[r2SCAN0] Mg2BeCdS4 (R3m): calculated bandgap energy = 4.24 eV
[DFT-HSE06] Ca2Cl6Pb (#12), on the lattice of Ca2PbBr6: calculated Eg (direct) = 5.026 eV
[EV93] BiCaClS2 (#12): hole eff. mass (directional harmonic avg.) = 2.003 m0
[DD-RSH-CAM] AsIS (#11): calculated bandgap energy = 2.07 eV
[DFT-r2SCAN] AsBiLa3Sb (#15), at 0.5 GPa (remark: without LO-TO splitting): highest phonon wavenumber at q = 0 (without LO–TO splitting) = 151 cm-1
[MS2] BaCu2Ge2La (#164): density of states within about 0.2 eV of the Fermi energy = 0.481 states/eV per atom
[DFT-PBEsol] PtRuY2Zn (#44): B0 = 120 GPa
[PET-OMAD-S (machine-learned potential)] Ag2BeBr2I2 (#42): G_VRH = 5.91 GPa, VRH-averaged elastic modulus E = 15.91 GPa, frequency of the highest optical mode at Γ in the computed cell = 488.4 cm-1, enthalpy of mixing ΔH_mix from the I-42m end members BeAg2I4 and BeAg2Br4 = -0.762 meV atom⁻¹, ν_VRH = 0.345, polycrystalline P-wave velocity = 2.248 km s⁻¹
[DFT-HSE06] Ba2O6PbTi (#225) (remark: doubtful): hole eff. mass (directional harmonic avg.) = 1.192 m0
[BLYP+D3(BJ)] ordered ZnSe0.125Te0.875 (#115): electron effective mass m* = 0.09 m0
[DFT-r2SCAN] AsCoS (#31) (remark: doubtful: the gap is so narrow that the bands may be crossed or inverted): calculated Eg (direct) = 1.066 eV
[WC] P2Sc3Se (#71): density of states within about 0.2 eV of the Fermi energy = 0.291 states/eV per atom